amorphous InGaZnO₄ with one added Tl atom, charge state +1, averaged over cells by r²SCAN (remark: a learned potential made the glass; charge or spin leaves the guest in some cells) → Bader net charge qB of Tl at the initial site of the migration path 1.06 e, total magnetisation at the starting point of the migration path 0 μ_B, NN distance of Tl (initial state, IS, of the migration path) 2.28 angstrom, elastic strain energy of the glass network at the start of migration 1.78 eV